DFT results

At the r2SCAN level, N on C's site near the interface of nitrided SiO2 on the polar faces of 4H-SiC (3.8 Å from interface 1 into the 4H-SiC, Si-face (0001) 4H-SiC in contact with nitrided SiO2) (remark: one site in one model; shallow levels aren't counted) shows a q (stable for all E_F in the 4H-SiC gap) of 1 e.